Computed values

- Ru(chd)(CO)3 adsorbed on Ru(10-15) precovered with 5.9 CO per nm², 1.69 nm² cell, chd: 1,3-cyclohexadiene: RPBE//rev-vdW-DF2 (remark: the same calculation in rev-vdW-DF2 missed its lab check on clean surfaces) adsorption energy (negative if bound) -0.51 eV